Computed values

r²SCAN predicts that CePd2Ga3 in P6/mmm has a calculated Eg of 0.00 eV. r2SCAN+rVV10 gives an AsPSnZn(021) slab in Cc (remark: may be polar) a surface energy of 0.98 J/m2. r²SCAN gives 2H-AgGaO2 in P63/mmc a ΔEf of -1.42 eV per atom. Boltzmann equation in r2SCAN predicts that AgMg2GaS4 in Pmn21 (temperature: 300) has a r2SCAN BTE lattice thermal conductivity at room temperature, averaged over x, y and z of 2.74 W m-1 K-1, a smallest eigenvalue of the κL tensor at room temperature (r2SCAN-BTE) of 2.54 W m-1 K-1, a highest-to-lowest directional ratio of lattice thermal conductivity κl at room temperature obtained by solving the BTE with r2SCAN force constants of 1.14, an average relative linewidth ⟨Γ/ω⟩ at room temperature from the r2SCAN phonon Boltzmann equation of 2.15 % and a wave-like tunneling fraction of the lattice thermal conductivity at room temperature from the Boltzmann transport equation with r2SCAN of 6.08 %.